Calculated properties

## ilmenite ZnSnO3(0001) surface, t_film = 4.7 Å
GGA-PBEsol results
electron affinity: 4.25 eV

## InGaTeSe, 2D slab
LDA results
remark: doubtful
electron affinity: 4.53 eV

## ecandrewsite (ZnTiO3), (0001) slab, t_film = 13.8 Å
GGA-PBEsol results
electron affinity: 3.37 eV

## In2GaAlN4(010) surface (space group Cm, #8), t_film = 8.4 Å
GGA-PBE results
electron affinity: 4.53 eV